{"formula": "Zr0.59Hf0.27Y0.14O0.772N0.772 glass", "xc": "DFT-r2SCAN", "remark": "a learned potential made the glass", "static relative permittivity": 26.6}
{"formula": "Zr0.65Hf0.35O1.217N0.522 glass", "xc": "DFT-r2SCAN", "remark": "a learned potential made the glass", "static relative permittivity": 28.6}